DFT results

monoclinic hafnium oxide in P21/c, C–vacancy defect pair (C_O–V_O), first O site 4-coordinate by Hf, mean 2.20 Å, second O site 3-coordinate by Hf, mean 2.08 Å, spin-only moments 0 μB (charge +2) and 1 μB (charge +1), charge +1 in a higher-lying local minimum
functional: HISS
remark: it has rearranged away from the named sites; one charge is never the lowest (negative U); such values missed their lab check
vertical emission energy if radiative (electron capture at charge +2): 0.21 eV
vertical photoionization energy (electron release from charge +1): 2.96 eV

ordered Hf0.5Zr0.5O2 in Pc, O-site F, on the O sublattice with 1 Hf and 2 Zr neighbours, average bond length 2.11 Å, total magnetization 1 μB for q = 0 and 0 μB for q = -1
functional: DFT-r2SCAN
remark: one charge would lose its carrier to a band; the host also self-traps holes; such energies were too low in their lab check
vertical emission energy if radiative (hole capture at charge -1): 3.34 eV